Simulation summary

HSE06@PBE run on monoclinic magnesium mercury zinc sulfide (MgHg2Zn3S6) (Cm) finished: calculated widest gap in the density of states around EF = 2.037 eV, calculated energy of the lowest unoccupied state relative to the highest occupied state = 2.037 eV
DFT-LDA run on TlSe-type TlInTe2 (I4/mcm), (101) facet, 5.4 Å thin film finished: CBM depth below vacuum = 4.25 eV
GGA-PBE run on rhombohedral zirconium niobium carbide (Zr3NbC4) (R-3m), neutral antisite zirconium on the niobium sublattice, supercell size: 32 atoms finished: mean radial displacement of the defect's first coordination shell (positive outward) = 0.043 Å, largest host-atom relaxation distance = 0.043 Å
GGA-PBEsol run on hexagonal titanium niobium aluminum carbide (TiNb4AlC2) (P-6m2), cadmium replacing aluminum, 1 out of 4 (remark: doubtful: the cells may differ in a second way, such as a distortion that only some of them made, so their differences needn't come from the stated change) finished: a = 3.079 Å, lattice constant c = 14.32 Å, ΔV/V (per-atom volumes) = 1.165 %
GGA-PBEsol run on quaternary Heusler VFeCoAl, (110) facet, 4.0 Å thin film finished: surface formation energy = 2.54 J m-2
GGA-PBEsol run on orthorhombic lithium silver fluoride (LiAgF2) (Pmn2_1), (100) facet, 9.4 Å thin film finished: calculated band gap = 1.12 eV
HSE06 hybrid DFT run on monoclinic copper gallium tungsten oxide (CuGaW2O8) (P2), phosphorus replacing oxygen (site 4 of 4), 1 out of 16 finished: calculated energy of the lowest unoccupied state relative to the highest occupied state = 0.440 eV
GGA-PBE run on InGaAsSb (P3m1) finished: V/N = 29.7 A^3/atom
rev-vdW-DF2 run on ε-MoO3, free-standing 2D crystal, 2-layer-thick film finished: ionization potential (IP) = 8.68 eV [observed: MoO3 (Pnma): ionisation energy 9.5 eV]
GGA-PBEsol run on CoCu4 (C2/m), (100) surface, 7.3 Å film finished: calculated band gap = 0.00 eV
GGA-PBEsol run on tetragonal Fe-Co-Mn compound Fe2CoMn (P4/mmm), (110) facet, 7.8 Å thin film finished: surface formation energy = 2.96 J m-2
DFT-LDA run on tetragonal potassium zinc arsenide (KZn4As3) (P4/mmm), neutral potassium vacancy, 32-atom simulation cell, with respect to the elemental phases (remark: doubtful: it includes the strain energy of another functional's geometry) finished: ΔEf = 2.09 eV